| Compound | System | Theory | Remark | Result |
|---|---|---|---|---|
| clean W(110) surface | reaction [C2H3O2]* + MoO2Cl2 → Cl* + [C2H3O2]MoO2Cl* at a full inhibitor layer of acetic acid (bound by AcOH → C2H3O2* + ½ H2; 7.4 per nm²), 1.48 nm² slab cell, gas phase at 10 Pa | transition-state theory on r2SCAN+rVV10 | not checked against measurements; an unconfirmed saddle; the adsorbed precursor is ionized, so this holds only at about one per cell; the product can fall back, so it assumes a further step that takes 1 s; with estimated vibrations | log10(net TOF / s⁻¹) at 250 °C, without competing reactions -19.7; log10(net TOF / s⁻¹) at 400 °C, without competing reactions -18.4; log10(net TOF / s⁻¹) at 550 °C, without competing reactions -17.6 |
| amorphous Ta2O5 with 4.7 OH/nm² | reaction [C5H7O2]* + HfCl4 → Cl* + [C5H7O2]HfCl3* at a full inhibitor layer of acetylacetone (enol) (bound by Hacac + OH* → C5H7O2* + H2O; 3.1 per nm²), less one molecule per cell,, 1.27 nm² slab cell, gas phase at 10 Pa | transition-state theory on rev-vdW-DF2//r2SCAN+rVV10 | not checked against measurements; a higher saddle may lie on the way; from a constrained structure, not a true saddle; one patch of a glass that a learned potential made; the product can fall back, so it assumes a further step that takes 1 s; the slab has a lower form; with estimated vibrations | log10(net TOF / s⁻¹) at 150 °C, without competing reactions -19.4; log10(net TOF / s⁻¹) at 250 °C, without competing reactions -15.7; log10(net TOF / s⁻¹) at 350 °C, without competing reactions -13.2 |
| amorphous HfO2 with 6.7 OH/nm² | reaction Hf(NEtMe)4 → HfC12H32N4(H)* (in which the surface's O-H bond parts, with what it took from the surface in brackets; Hf(NEtMe)4 = tetrakis(ethylmethylamido)hafnium) at a full inhibitor layer of trimethoxy(propyl)silane (bound by Si(nPr)(OMe)3 + H* → SiC5H13O2* + CH4O; 2.5 per nm²), less one molecule per cell,, 1.19 nm² slab cell, gas phase at 10 Pa | transition-state theory on rev-vdW-DF2//r2SCAN+rVV10 | not checked against measurements; crowded by its periodic images; one patch of a glass that a learned potential made; the product can fall back, so it assumes a further step that takes 1 s; with estimated vibrations | log10(net TOF / s⁻¹) at 150 °C, without competing reactions -14.2; log10(net TOF / s⁻¹) at 250 °C, without competing reactions -15.4; log10(net TOF / s⁻¹) at 350 °C, without competing reactions -16.2 |
| amorphous Si3N4 with 4.3 NH2 and 4.3 NH per nm² | reaction Ru(tmm)(CO)3 → Ru(tmm)(CO)2* + CO (Ru(tmm)(CO)3 = tricarbonyl(trimethylenemethane)ruthenium) at a full inhibitor layer of acetic acid (bound by AcOH + NH2* → C2H3O2* + NH3; 4.3 per nm²), less one molecule per cell,, 1.16 nm² cell, gas at 10 Pa | transition-state theory on r2SCAN+rVV10 | not checked against measurements; its edge-sharing tetrahedra may be unusually reactive; one patch of a glass that a learned potential made; the slab has a lower form; with estimated vibrations | log10(net TOF / s⁻¹) at 150 °C, without competing reactions -13.0; log10(net TOF / s⁻¹) at 250 °C, without competing reactions -10.6; log10(net TOF / s⁻¹) at 350 °C, without competing reactions -8.9 |
| TiN(111), with a full layer of O in the places of the next N, and H on one O in three, carrying the product of O-H* + RuCp2 → O-Ru(C5H5)* + CpH | reaction Ru(C5H5)* + H2 → RuH* + CpH, 0.93 nm² slab cell, gas phase at 10 Pa | transition-state theory on optB88-vdW//r2SCAN+rVV10 | not checked against measurements; a higher saddle may lie on the way; an unconfirmed saddle; its electronic state is in doubt; the saddle covers only an earlier part of the step; with estimated vibrations | log10(net TOF / s⁻¹) at 150 °C, without competing reactions -28.1; log10(net TOF / s⁻¹) at 250 °C, without competing reactions -21.4; log10(net TOF / s⁻¹) at 350 °C, without competing reactions -16.9; log10(net TOF / s⁻¹) at 450 °C, without competing reactions -13.7 |
| clean Mo(110) surface | reaction SiH2(NEt2)2 → SiH(NEt2)2* + H* (SiH2(NEt2)2 = bis(diethylamino)silane) at a full inhibitor layer of (dimethylamino)trimethylsilane (bound by SiMe3(NMe2) → SiC5H14N* + ½ H2; 2.0 per nm²), 1.54 nm² slab cell, gas phase at 10 Pa | transition-state theory on rev-vdW-DF2//r2SCAN+rVV10 | not checked against measurements; from a constrained structure, not a true saddle; the inhibitors move aside, over an unknown barrier; the top may be a constrained point on the way into the layer; with estimated vibrations | log10(net TOF / s⁻¹) at 150 °C, without competing reactions -6.9; log10(net TOF / s⁻¹) at 250 °C, without competing reactions -6.2; log10(net TOF / s⁻¹) at 350 °C, without competing reactions -5.6 |
| amorphous SiO2 with 4.1 OH/nm² | reaction O-H* + Ru(EtCp)2 → O-Ru(EtCp)* + EtCpH (Ru(EtCp)2 = bis(ethylcyclopentadienyl)ruthenium) at a full inhibitor layer of HCOOH (bound by HCOOH + OH* → CHO2* + H2O; 4.1 per nm²), less one molecule per cell,, 1.45 nm² slab cell, gas phase at 10 Pa | transition-state theory on rev-vdW-DF2//r2SCAN+rVV10 | not checked against measurements; from a constrained structure, not a true saddle; one patch of a glass that a learned potential made; the slab has a lower form; with estimated vibrations | log10(net TOF / s⁻¹) at 150 °C, without competing reactions -28.8; log10(net TOF / s⁻¹) at 250 °C, without competing reactions -24.0; log10(net TOF / s⁻¹) at 350 °C, without competing reactions -20.6 |
| clean Cu(111) surface | reaction HfCp(NMe2)3 → Hf(C5H5)(NMe2)2* + NMe2* (HfCp(NMe2)3 = (cyclopentadienyl)tris(dimethylamido)hafnium) at a full inhibitor layer of diethyl sulfide (bound by Et2S → C4H9S* + ½ H2; 2.7 per nm²), less one molecule per cell,, 1.48 nm² slab cell, gas phase at 10 Pa | transition-state theory on rev-vdW-DF2//r2SCAN+rVV10 | not checked against measurements; an unconfirmed saddle; the inhibitors move aside, over an unknown barrier; the product can fall back, so it assumes a further step that takes 1 s; with estimated vibrations | log10(net TOF / s⁻¹) at 150 °C, without competing reactions -24.4; log10(net TOF / s⁻¹) at 250 °C, without competing reactions -23.1; log10(net TOF / s⁻¹) at 350 °C, without competing reactions -22.1 |
| amorphous TiO2 with 4.1 OH/nm² | reaction OH* + BuPO3H2 → O2P(OH)Bu* + H2O (BuPO3H2 = butylphosphonic acid), 1.46 nm² slab cell, gas phase at 10 Pa | transition-state theory on r2SCAN+rVV10 | this method missed its lab check on sticking probabilities; an upper limit; no saddle was found; one patch of a glass that a learned potential made; other bonds change too; the path is probably at a poor site; with estimated vibrations | log10(net TOF / s⁻¹) at 150 °C, without competing reactions 4.3; log10(net TOF / s⁻¹) at 250 °C, without competing reactions 4.3; log10(net TOF / s⁻¹) at 350 °C, without competing reactions 4.3; log10(net TOF / s⁻¹) at 450 °C, without competing reactions 4.2 |
| Si(100)-2×1:H, with a single H on every dimer atom | reaction HfCp(OMe)3 → Hf(C5H5)(OMe)2* + OMe* (opening one of the surface's Si-Si bonds; HfCp(OMe)3 = (cyclopentadienyl)trimethoxohafnium), 1.18 nm² slab cell, gas phase at 10 Pa | transition-state theory on optB88-vdW//r2SCAN+rVV10 | r2SCAN+rVV10 missed its lab check on sticking probabilities; a lower path may exist; the product can fall back, so it assumes a further step that takes 1 s; with estimated vibrations | log10(net TOF / s⁻¹) at 150 °C, without competing reactions -28.3; log10(net TOF / s⁻¹) at 250 °C, without competing reactions -26.2; log10(net TOF / s⁻¹) at 350 °C, without competing reactions -24.7; log10(net TOF / s⁻¹) at 450 °C, without competing reactions -23.7 |
| amorphous Al2O3 with 7.2 OH per nm² | reaction O-H* + HfCp(OMe)3 → O-Hf(C5H5)(OMe)2* + MeOH (HfCp(OMe)3 = (cyclopentadienyl)trimethoxohafnium), 1.11 nm² cell, gas at 10 Pa | transition-state theory on HSE06-D3(BJ)//r2SCAN+rVV10 | r2SCAN+rVV10 missed its lab check on sticking probabilities; a lower path may exist; one patch of a glass that a learned potential made; the slab has a lower form | log10(net TOF / s⁻¹) at 150 °C, without competing reactions 4.1; log10(net TOF / s⁻¹) at 250 °C, without competing reactions 4.1; log10(net TOF / s⁻¹) at 350 °C, without competing reactions 4.1; log10(net TOF / s⁻¹) at 450 °C, without competing reactions 3.9 |
| 4H-SiC(0001), with one H on each top Si atom | reaction Si-H* + BuSH → Si-SBu* + H2 (BuSH = butanethiol), 0.98 nm² cell, gas at 10 Pa | transition-state theory on optB88-vdW//r2SCAN+rVV10 | r2SCAN+rVV10 missed its lab check on sticking probabilities; on the hexagonally stacked one of this polytype's two terraces | log10(net TOF / s⁻¹) at 150 °C, without competing reactions -21.4; log10(net TOF / s⁻¹) at 250 °C, without competing reactions -17.4; log10(net TOF / s⁻¹) at 350 °C, without competing reactions -14.7; log10(net TOF / s⁻¹) at 450 °C, without competing reactions -12.7 |
| amorphous Si2N2O with 1.7 NH2, 3.4 OH and 3.4 NH per nm² | reaction O-H* + Ge2H6 → O-GeH3* + GeH4, 1.18 nm² cell, gas at 10 Pa | transition-state theory on optB88-vdW//r2SCAN+rVV10 | r2SCAN+rVV10 missed its lab check on sticking probabilities; a lower path may exist; its edge-sharing tetrahedra may be unusually reactive; one patch of a glass that a learned potential made; the saddle may be that of another motion; the slab has a lower form; with estimated vibrations | log10(net TOF / s⁻¹) at 150 °C, without competing reactions -13.9; log10(net TOF / s⁻¹) at 250 °C, without competing reactions -11.3; log10(net TOF / s⁻¹) at 350 °C, without competing reactions -9.5; log10(net TOF / s⁻¹) at 450 °C, without competing reactions -8.2 |
| amorphous MoO3 slab with a surface OH density of 4.1 per nm², modeling the native oxide on molybdenum | reaction C4H9S* → C4H8 + SH* at a full inhibitor layer of butanethiol (bound by BuSH + OH* → C4H9S* + H2O; 4.1 per nm²), simulation cell cross-section 1.46 nm² | transition-state theory on r2SCAN+rVV10 | this method missed its lab check on layers' densities and losses; its electronic state is in doubt; may be too low, as electrons probably enter the slab's coarsely sampled conduction band; one patch of a glass that a learned potential made; the loss may only thin the layer | log10(net TOF / s⁻¹) at 150 °C, without competing reactions -9.5; log10(net TOF / s⁻¹) at 250 °C, without competing reactions -5.1; log10(net TOF / s⁻¹) at 350 °C, without competing reactions -2.0; log10(net TOF / s⁻¹) at 450 °C, without competing reactions 0.1 |
| clean Ru(0001) surface | reaction HfCp(NMe2)3 → C11H22HfN3* + H* (by C-H scission; HfCp(NMe2)3 = (cyclopentadienyl)tris(dimethylamido)hafnium) at a full inhibitor layer of pyridine (bound by pyridine → pyridine*; 2.5 per nm²), 1.57 nm² slab cell, gas phase at 10 Pa | transition-state theory on rev-vdW-DF2//r2SCAN+rVV10 | not checked against measurements; a product has no bond to the surface, and might desorb; an unconfirmed saddle; assumes that the H is carried off; with estimated vibrations | log10(net TOF / s⁻¹) at 150 °C, without competing reactions -8.4; log10(net TOF / s⁻¹) at 250 °C, without competing reactions -8.1; log10(net TOF / s⁻¹) at 350 °C, without competing reactions -7.9 |
| hydroxylated m-ZrO2(-111) surface (4.5 bridging OH/nm²) | reaction C5H7O2* + H2 → Hacac + H* at a full inhibitor layer of acetylacetone (enol) (bound by Hacac + OH* → C5H7O2* + H2O; 3.0 per nm²), 1.33 nm² slab cell, gas phase at 10 Pa | transition-state theory on r2SCAN+rVV10 | this method missed its lab check on layers' densities and losses; the loss may only thin the layer | log10(net TOF / s⁻¹) at 150 °C, without competing reactions -24.6; log10(net TOF / s⁻¹) at 250 °C, without competing reactions -19.1; log10(net TOF / s⁻¹) at 350 °C, without competing reactions -15.5; log10(net TOF / s⁻¹) at 450 °C, without competing reactions -12.9 |